ZrTaB$_{2}$ (P4/mmm) was studied in GGA-PBE, where its atomic volume equals 13.2 A^3/atom.